First-principles data

Q: What does transition-state theory on HSE06-D3(BJ)//r2SCAN+rVV10 give for the reaction C2H5* + H* → C2H6(g) (recombinative desorption) at a threefold atom at the trench's edge and the dimer atom that it bears (In-C2H5 and As-H) on β2(2×4) reconstruction of otherwise bare InAs(001) (lateral cell area of 2.96 nm²) (remark: r2SCAN+rVV10 missed its lab check on barriers; a higher saddle may lie on the way)?
A: The decadic logarithm of the kinetic constant for passing over the barrier, k in s⁻¹, at 400 °C is 0.7, the decadic logarithm of the kinetic constant for passing over the barrier, k in s⁻¹, at 550 °C is 3.0 and the decadic logarithm of the kinetic constant for passing over the barrier, k in s⁻¹, at 700 °C is 4.5.

Task: estimate the HISS result for an arsenic-on-gallium substitution (As_{Ga}) in GaP (total magnetic moment 0 μB for q = 0 and 1 μB for q = -1) (remark: this method missed its lab check).
Answer: (0/1−) acceptor level above the valence band 2.37 eV and (0/1−) acceptor level below the conduction band 0.17 eV

Task: estimate the ωB97M-V/SMD//B3LYP-D4 result for aqueous-phase Si–N bond breaking by HF in silicon nitride modeled by the Si(NH2)2(OH)-NHSiH3 cluster (2 additional explicit H₂O, etchant at 1 mol L⁻¹, associative reaction path) (remark: this method missed its lab check).
Answer: electronic energy change on forming the reactant complex from the isolated reactants -65.7 kJ/mol, electronic energy of TS1 (Si–O bond formation) relative to the isolated reactants -45.3 kJ/mol, electronic energy of INT1 (adduct) relative to the isolated reactants -67.6 kJ/mol, Eel(TS2, H transfer) − Eel(separated reactants) -66.5 kJ/mol, electronic energy of the adduct intermediate IM2 with respect to the separated reactants -77.2 kJ/mol and relative electronic energy of TS3 (H transfer, separated reactants set to zero) -76.2 kJ/mol

Q: What does r2SCAN molecular dynamics give for the recoil ejection of SiH from the surface of (100) silicon substrate, originally bare with buckled dimers in a p(2×2) pattern, that has taken up 0.8 × 10¹⁴ HBr/cm² (entire SiH fragment knocked perpendicularly away from the surface, initially held by 3 Si–Si bonds with its Si atom 2.02 Å lower than the highest atom, lateral cell area 1.18 nm², 0 K) (remark: not checked against measurements)?
A: The estimated outward kinetic energy of the ejected SiH after a recoil of 8.174 eV is 0.04 eV and the estimated outward kinetic energy of the ejected SiH after a recoil of 9.705 eV is 2.09 eV.

Q: What does r2SCAN+rVV10 give for the reaction SiH3CH3(g) → SiH2CH3* + H* (dissociative adsorption) at the two atoms of one dimer (bare Ge and bare Ge) on clean Si(001)-2×1, with its top two layers of Ge (2.36 nm² cell) (remark: this method missed its lab check on barriers; a lower path may exist)?
A: The activation barrier from the adsorbed state is 0.64 eV, the ΔE‡ measured from the infinitely separated reactants is 0.15 eV, the energy barrier of the reverse step is 1.75 eV and the energetic span of the reaction path (largest rise from any state to a later one) is 0.64 eV.

Task: estimate the r2SCAN+rVV10 result for a free-standing (001) film of 10 cation layers cut from rutile (P42/mnm) TiO2 (2×2 cell, with 8 HF taken up on each face per 84 Å² cell) (remark: not checked against measurements; sensitive to the arrangement of H).
Answer: expansion (+) or contraction (−) of the 1–2 cation layer spacing relative to bulk (numbering starts at the face with the higher vacuum level) 1.6 %, expansion (+) or contraction (−) of the 2–3 cation layer spacing relative to bulk (numbering starts at the face with the higher vacuum level) -1.7 %, expansion (+) or contraction (−) of the 3–4 cation layer spacing relative to bulk (numbering starts at the face with the higher vacuum level) 2.1 %, expansion (+) or contraction (−) of the 4–5 cation layer spacing relative to bulk (numbering starts at the face with the higher vacuum level) -1.8 %, expansion (+) or contraction (−) of the 5–6 cation layer spacing relative to bulk (numbering starts at the face with the higher vacuum level) 1.8 % and expansion (+) or contraction (−) of the 6–7 cation layer spacing relative to bulk (numbering starts at the face with the higher vacuum level) -1.8 %

Task: estimate the rev-vdW-DF2 on r2SCAN+rVV10 geometries result for the reaction S-S + HCl → S-Cl + H-S of one molecule with one S-S bond in non-crystalline GeS2 (site-averaged over 3 representative bonds) (remark: the same calculation in r2SCAN+rVV10 missed its lab check on reaction energies; a learned potential made the glass; many such bonds gave no path).
Answer: reaction energy ΔE referenced to the isolated molecule and the bare glass, negative if favorable 0.45 eV

Q: What does r2SCAN+rVV10 on r2SCAN geometries give for an interstitial Zr solute atom in hydrogen-containing amorphous silicon nitride (SiN:H, 20% H) (Fermi level at the middle of the band gap) (remark: not checked against measurements; the glass is a bond-switching model; no lower charge was tried; the guest binds to a flaw of the glass in some cells)?
A: The lowest-energy charge state is 0.00 e.

Q: What does r2SCAN+rVV10 on r2SCAN geometries give for cleavage through a sheet of Mn on Ru sites in the (0001) plane of Ru (space group P63/mmc) (3.95 Mn per nm² or 1 per 4 primitive cells of the plane, neutral cell, cut between atomic planes 2.13 Å apart) (remark: not checked against measurements; r2SCAN probably overstates the clean faces' magnetism)?
A: The W_sep(with Mn) − W_sep(pure) per Mn atom for rigid cleavage is -0.66 eV, the peak cohesive stress in unrelaxed cleavage, approximated by the stress at r2SCAN's peak-stress opening is 39.0 GPa and the relative change in cohesive strength vs. the pure crystal (estimated at the r2SCAN peak-stress separation) is -7.2 %.

Task: estimate the rev-vdW-DF2 result for a single Ti-on-Si antisite defect 0.7 Å under the TiSi(210) surface with Si/Ti termination (lattice constants b < c < a) (remark: this method missed its lab check on pure metals).
Answer: Ti_Si defect formation energy with chemical potentials from solid Ti and solid Si 2.34 eV and segregation energy relative to the equivalent site 5.0 Å below the surface (negative if this site is favored) -0.29 eV

Q: What does r2SCAN meta-GGA give for an O atom (bonded to 3 Ga; 3.15 Å from the defect) at an O vacancy with one H 2.1 Å away (charge -1; as H on metal; the missing O was bonded to 2 In and 1 Ga; the metals nearest to the vacant site are Ga at 1.6 Å, In at 2.0 Å, In at 2.2 Å, In at 3.7 Å and Ga at 3.7 Å) in In-Ga-O in the amorphous phase (In:Ga at. ratio 1:1) (remark: not checked against measurements; a learned potential made the glass; it may ionize in a larger cell; metals trap two of the electrons, and in HSE06 such forms are almost never as stable as charge +1; without the cell's charged background, about 0.2 eV higher per unit of positive charge; with the core hole its sign may differ)?
A: The initial-state O 1s binding energy relative to the average for oxygen in the defect-free film is 0.92 eV and the change in the atom's initial-state O 1s binding energy on introducing the defect is 0.01 eV.

Task: estimate the rev-vdW-DF2 result for an ordered monolayer of the alkyne C14H26 (R-C≡CH → RCC* + ½ H2, R = dodecyl) on pristine RuAl(110) (3.19 molecules/nm², 2 per cell) (remark: not checked against measurements; r2SCAN+rVV10's magnetism here may be an artefact).
Answer: ΔE_rxn per molecule (vs uncoated surface + gas, negative if favourable) -3.08 eV, area-normalised energy of reaction between the uncoated substrate and the vapour (negative when exothermic) -9.8 eV/nm² and work function of the bare surface 4.97 eV

Task: estimate the rev-vdW-DF2 result for adsorbed layer of Ni atoms on Al-terminated NiAl(100) (lateral cell area: 1.0 nm²) (remark: lies above a mixture of thinner and denser layers in rev-vdW-DF2).
Answer: work function at a coverage of 14.1 per nm² 4.95 eV, mean Bader charge per adsorbate at 14.1 per nm² -0.88 e, work function at a coverage of 16.1 per nm² 4.96 eV and mean Bader charge per adsorbate at 16.1 per nm² -0.74 e

Task: estimate the r2SCAN on r2SCAN+rVV10 geometries result for the reaction P=O + H2 → P(H)-OH of one molecule with one P=O bond in phosphosilicate glass with one P to eight Si (modelled as Si32P4O74) (at one 1.45 Å bond picked for a low product, with the attacked P bonded to 4 O, and the double bond's O to 1 P) (remark: not checked against measurements; the glass is a bond-switching model).
Answer: energy of the pre-reaction complex relative to the gas-phase molecule and the bare glass -0.01 eV

Q: What does HSE06 hybrid DFT give for the complex formed by a lithium-on-gallium substitution and a calcium-on-gallium substitution (Li_{Ga}–Ca_{Ga}) in β-Ga2O3 (space group C2/m, No. 12) (charge 0, spin 1/2, on the Ga site with 4 O at a mean 1.84 Å and the Ga site with 6 O at a mean 2.00 Å, about C1 symmetry, nucleus: O with 3 Ga at 1.84 to 1.94 Å, 2.57 Å from the atom with the most spin)?
A: The isotropic ¹⁷O HFCC is -3.53 MHz, the A_dip(¹⁷O) (A∥ = A_iso + 2A_dip) is -2.41 MHz, the eQV_zz/h at the ¹⁷O nucleus is 7.04 MHz, the electric field gradient asymmetry parameter is 0.16, the integrated spin magnetization in the atom's Voronoi volume is 0.012 electrons and the atomic s spin population ρs (PAW sphere) is 0.001 electrons.

Q: What does r2SCAN meta-GGA give for dissolved K in MoSi2 (space group I4/mmm) (rich limits set by the pure elements or spontaneous vacancies, ignoring other compounds) (remark: this method missed its lab check; may not be converged with the cell's size; this route is in doubt)?
A: The activation energy for Si-vacancy-mediated diffusion at equilibrium under Mo-rich conditions, referenced to the most stable site is 2.05 eV and the equilibrium activation energy Q for diffusion via Si vacancies in the Si-rich limit, measured from its lowest-energy site is 2.75 eV.